{"compound": "amorphous SiO2 with 4.1×10¹⁴ OH/cm²", "system": "pentakis(dimethylamido)tantalum adsorbed on a full inhibitor layer of acetic acid (bound by AcOH + OH* → C2H3O2* + H2O; 3.4 per nm²), 1.45 nm² cell", "method": "optB88-vdW//r2SCAN+rVV10", "remark": "not checked against measurements; one patch of a glass that a learned potential made; the slab has a lower form", "E_ads of the molecule (negative = bound) [eV]": -1.04}